DFT results

- hydroxylated α-Al<sub>2</sub>O<sub>3</sub>(0001) surface with 15.3 bridging OH groups per nm², Co atom (in a molecule with no bond to the surface; bonded to 5 C and Co; one of 2 alike) of intact adsorbed dicobalt hexacarbonyl tert-butylacetylene, coverage 0.73 per nm²: r2SCAN+rVV10 shortest Co–C bond length 1.74 Å, max. Co-C bond distance 1.98 Å, bond length d(Co-Co) 2.46 Å, vertical position with respect to the top non-H surface atom prior to adsorption 4.1 Å
- bare Rh(111), Co atom (bonded to 3 C and Co, and to Rh of the surface) of intact adsorbed dicobalt hexacarbonyl tert-butylacetylene, coverage 1.01 per nm²: r2SCAN+rVV10 (remark: partly dissociated, with a bond stretched by over 18%; at best metastable, as a reacted form is lower) shortest Co–C bond length 1.73 Å, max. Co-C bond distance 1.88 Å, bond length d(Co-Co) 2.71 Å, Co–Rh(surf) bond length 2.59 Å, vertical position with respect to the top non-H surface atom prior to adsorption 2.1 Å